Calculated properties

When Zr2AuAg in Pmm2 is calculated with PET-OMat-S (machine-learned potential), the lowest optical phonon frequency at Γ (imaginary shown as negative) is 69.32 1/cm. We ran HSE on Cs1 Ir1 Te2 in P6$_{3}$/mmc (remark: without LO-TO splitting) and found that its maximum zone-center phonon frequency (no LO-TO splitting) is 184 1/cm. We ran GAM on vanadium(III) sulfide in R$\bar{3}$c (at p = 6 GPa) and found that its volume is 15.1 Å³/atom. We ran MACE-MPA-0 (machine-learned potential) on Cd4Zn2SeS3Te2 in C2 (-4.5% biaxial strain in the (001) plane, other dimensions held) (remark: without LO-TO splitting) and found that its maximum zone-center phonon frequency (no LO-TO splitting) is 305 1/cm. We ran r²SCAN on Ti6ZnAl in Pm-3 and found that its volume is 16.3 Å³/atom. We ran GGA-PBEsol on monoclinic barium bismuthate in C2/m (remark: doubtful: the gap is so narrow that the bands may be crossed or inverted) and found that its theoretical VBM–CBM gap is 0.02 eV. When As4 Ga1 In3 in P$\bar{4}$m2 is calculated with r²SCAN+SOC, the E$_{form}$ is -0.39 eV per atom. We ran r²SCAN on Al1 Cu2 Ga1 S3 Se1 in P1 and found that its electron band mass is 0.20 m₀. When hafnium germanate in Cmmm is calculated with r²SCAN, the E$_{form}$ is -2.80 eV per atom. We ran PBEsol+D3 on Ag1 Cs1 Mg1 Te2 in I$\bar{4}$m2 (uniaxial strain ∥ [100]: +3%, transverse dimensions constant) and found that its energy difference ΔE with respect to the unstrained lattice is 4.786 meV/atom and its uniaxial stress σ (positive in tension) is 1.557 GPa. When As1 In3 P3 Sb1 in Amm2 (keeping the In$_{3}$GaP$_{3}$As lattice) is calculated with r²SCAN, the DOS near E$_{F}$ (about ±0.2 eV) is 0.290 states/eV per atom. We ran DFT-LDA on Ag2 Ba1 S4 V1 in I222 (remark: doubtful: it includes the strain energy of another functional's geometry) and found that its E$_{form}$ is -0.91 eV per atom. When Ni2 Pt1 Ti1 in P4/mmm is calculated with GGA-PBEsol, the ⟨ρλ⟩ (orientational average) is 35.75 10⁻¹⁶ Ω m², the product of resistivity and electron mean free path in the ab plane is 33.23 10⁻¹⁶ Ω m², the c-axis resistivity–mean free path product is 42.16 10⁻¹⁶ Ω m², the Poisson's ratio (Hill) is 0.279, the polycrystalline longitudinal sound velocity is 5.743 km/s and the transverse elastic wave velocity in the polycrystal is 3.178 km/s. When Sc3GeSe2 in Immm (+1.5% uniaxial strain along [100]) is calculated with r²SCAN, the theoretical VBM–CBM gap is 0.00 eV. When S1 Te1 Zn2 in P$\bar{4}$m2 is calculated with PBEsol on HSE06 bands+SOC (remark: doubtful), the 300 K electron mobility averaged over x, y and z is 494.1 cm² V⁻¹ s⁻¹, the μ$_{n}$ (⊥ c, T = 300 K) is 471.5 cm² V⁻¹ s⁻¹, the 300 K electron mobility along the crystallographic c-axis is 539.3 cm² V⁻¹ s⁻¹, the electron mobility along the stress direction at room temperature is 539.3 cm² V⁻¹ s⁻¹, the average electron mobility perpendicular to the stress at room temperature is 471.5 cm² V⁻¹ s⁻¹ and the directionally averaged hole mobility at room temperature is 159.1 cm² V⁻¹ s⁻¹. We ran r²SCAN+D3(BJ)-ATM on Al2 La1 Pt1 Zn1 in I4mm and found that its E$_{form}$ is -0.85 eV per atom. Measurements on ZnGeP2 (I-42d) find a formation enthalpy of -96.7 kJ/mol, or -0.251 eV/atom. When chalcopyrite ZnGeP2 in I-42d is calculated with GGA-PBEsol, the E$_{form}$ is -0.21 eV per atom. We ran rVV10 on Te4 Ti1 Zr1 in P2/m (biaxially strained by +1.2% in the (100) plane) and found that its DOS near E$_{F}$ (about ±0.2 eV) is 0.393 states/eV per atom, its energy difference ΔE with respect to the unstrained lattice is 2.084 meV/atom and its mean in-plane stress σ$_{∥}$ (positive = tensile) is 0.981 GPa. We ran r²SCAN on Ag1 Ga1 Hg2 S4 in I$\bar{4}$2m (biaxially strained by -1% in the (001) plane) and found that its lowest optical phonon frequency at Γ (imaginary shown as negative) is 22.90 1/cm. When Ag1 Ge1 N1 S1 in C2/c is calculated with DD-PBE0, the theoretical VBM–CBM gap is 1.76 eV. We ran PBEsol+D3(BJ) on O8 S1 Se1 Te2 in Cm (biaxially strained by +3% in the (010) plane) and found that its theoretical E$_{g}$ (direct) is 3.142 eV. When Hg1 Mg3 S4 in P$\bar{4}$3m is calculated with EV93, the electron band mass is 0.27 m₀. When Cu1 Hf1 Pd1 in P4/nmm is calculated with TM, the volume is 15.7 Å³/atom. When Ag1 N1 Sr6 in C2/m is calculated with DFT-LDA, the lowest optical phonon frequency at Γ (imaginary shown as negative) is 45.88 1/cm.